Computed values

Au4In7Bi (P-43m), neutral In vacancy (site 2 of 3), 24-atom cell, from the pure elements by MACE-MPA-0 (machine-learned potential) → energy of formation 0.87 eV
LiRuO3 (R-3c, rhombohedral), Mg_Li, 1 out of 8 by WC (remark: doubtful: a missing or small moment may come from starting with too little spin, or none) → D(E) averaged from about 0.4 eV below to about 0.4 eV above E_F 0.614 states/eV per atom
DyNi2P2(100) slab (I4/mmm, tetragonal), 3.8 Å thick layer by DFT (PBEsol) → net magnetization 0.93 Bohr magnetons per atom
thorium nitride fluoride (ThNF) (R-3m, rhombohedral), (10-10)-oriented surface, 4.6 Å thick layer by r2SCAN+SOC → EA 2.47 eV
TiCo3(0001) slab (P63/mmc, hexagonal), 10.3 Å thick layer by DFT (PBEsol) → mean NN distance 2.443 Å, vertical distance between the film's topmost and bottommost nuclei 8.219 Å, shortest interatomic distance d_min 2.405 Å
Ti3CN2 (Cmcm), (010) surface, 12.7 Å film by DFT (LDA) → E_vac − E_F 3.79 eV
Au4Al3 (I4/mmm), (110) surface, 12.2 Å film by DFT (PBEsol) → calculated electronic band gap 0.00 eV
MgMnTeSe (Pmm2) by DFT (LDA) → largest atomic spin magnetic moment 4.080 Bohr magnetons, energy relative to the composition-weighted average of MgMnTe2 and MgMnSe2 in their P-4m2 forms 12.49 meV/atom
palladium monoselenide (PdSe) (R3m, rhombohedral), (11-20)-oriented surface, 5.3 Å thick layer by DFT (PBEsol) → surface formation energy 0.60 J m⁻²
iridium monoboride (IrB) (P-6m2, hexagonal), (11-20)-oriented surface, 10.6 Å thick layer by hybrid DFT (HSE06) → E_vac − E_F 5.43 eV
9R-barium metagermanate (R-3m, rhombohedral) by evGW@r2SCAN → calculated electronic band gap 4.63 eV
MgCdZnSeS2 (C2, monoclinic) by DFT (PBEsol) → harmonic mean of the directional hole effective masses 0.411 m₀, G_VRH 20.19 GPa, Hill-averaged Young's modulus 54.59 GPa, max. Γ phonon freq. (computed cell) 355.8 cm-1, energy relative to the composition-weighted average of MgCdZnS3 and MgCdZnSe3 in their Imm2 forms 0.856 meV/atom, VRH Poisson's ratio 0.352
TaMo2CN2 (P-6m2, hexagonal) by SevenNet-0 (machine-learned potential) → atomic volume 10.6 Å³/atom
MgCd2Hg2Te5(11-20) slab (R3m, rhombohedral), 9.2 Å thick layer by DFT (LDA) → EA 4.05 eV
aluminum orthoniobate (AlNbO4) (P21212, orthorhombic), (010)-oriented surface, 7.4 Å thick layer by HSEsol → calculated lowest direct bandgap 3.855 eV
MnFe2ZnN (P4/mmm) by DFT (LDA) → D(E) averaged from about 0.4 eV below to about 0.4 eV above E_F 1.109 states/eV per atom, spin polarization near the Fermi level -18.52 %, largest atomic spin magnetic moment 2.421 Bohr magnetons
VAlO3(100) slab (P21/m, monoclinic), 14.7 Å thick layer by DFT (r2SCAN) (remark: not the ground state) → E_vac − E_VBM 4.99 eV
NaLi2MoO3F3 (R3) by DFT (r2SCAN) (remark: doubtful) → harmonic mean of the directional hole effective masses 4.235 m₀
Sr3Au2Sn2 (C2/m) by DFT (r2SCAN) → shortest interatomic distance d_min 2.824 Å
aluminum orthoarsenate (AlAsO4) (P21, monoclinic) by vdW-DF-cx → calculated largest spacing between adjacent energy levels near the Fermi level 4.424 eV, calculated HOMO-LUMO energy gap ΔE_HL 4.424 eV
Fe4Ni3Pt (I4/mmm, tetragonal) by DFT (PBEsol) → volumetric mass density 10.71 g/cc, mean NN distance 2.525 Å, lattice parameter a 5.049 Å, c lattice constant 7.229 Å, mean nearest-neighbour (NN) distance of platinum for a coordination number of 12 2.535 Å, mean nearest-neighbour (NN) distance of nickel for a coordination number of 12 2.535 Å
HfScNbB6 (P-6m2) by WC → D(E) averaged from about 0.4 eV below to about 0.4 eV above E_F 0.116 states/eV per atom
PdAuNiSn2 (P3m1), (11-20) surface, 6.6 Å film by DFT (LDA) → E_vac − E_F 4.60 eV
Sc3Rh2 (P-3m1, trigonal) by DFT (PBEsol) → C33 142.2 GPa, C44 48.66 GPa, VRH Poisson's ratio 0.361, polycrystalline P-wave velocity 5.132 km/s, isotropic aggregate V_S 2.392 km/s, θ_D^el 300.4 K
FeAuSb4 (P21/c), (010) surface, 6.4 Å film by hybrid DFT (HSE06) → net magnetization 0.18 Bohr magnetons per atom
IrPTe (Pca21), (010) surface, 18.2 Å film by HISS → calculated electronic band gap 1.61 eV
GaAlNP(110) slab (Pmc21, orthorhombic), 15.2 Å thick layer by OFR2 → EA 4.12 eV
La2CuZnSi2(11-20) slab (P-6m2, hexagonal), 4.2 Å thick layer by DFT (r2SCAN) → calculated electronic band gap 0.00 eV
TiS (P63/mmc), Zr substituting for Ti, 1 in 18 by DFT (LDA) → D(E) averaged from about 0.4 eV below to about 0.4 eV above E_F 0.643 states/eV per atom
TiGeO4 (P21212, orthorhombic), Si_Ge, 1 out of 8 by r2SCAN+D3(BJ)+SOC (remark: doubtful: the cell isn't fully relaxed) → calculated largest spacing between adjacent energy levels near the Fermi level 2.543 eV, calculated HOMO-LUMO energy gap ΔE_HL 2.543 eV
orpiment (arsenious sulfide) (P21/c, monoclinic), Br_S (site 1 of 3), 2.78% Br doping by r2SCAN+D3(BJ) → lattice parameter a 4.222 Å, unit cell dimension b 9.673 Å, c lattice constant 12.24 Å, doped-site bond distance d_avg, averaged over the 2 nearest neighbours 2.778 Å, relative variation of the volume per atom -0.342 %
CaAuZn3, (100)-cut slab, thickness t ≈ 8 Å by vdW-DF2 (remark: doubtful) → D(E) averaged from about 0.2 eV below to about 0.2 eV above E_F 0.522 states/eV per atom